First-principles data

Calculations on Hf2TaB6 (P6/mmm) with r²SCAN yield a net spin moment of 0.0 μB per atom.
With Meep, on r²SCAN, we obtain for intermetallic PdAg2 (C2/m) a polarization contrast ratio of the wire grid at a wavelength of 365 nm of 19.7 dB and a wire-grid pass-axis transmission (365 nm) of 63 %.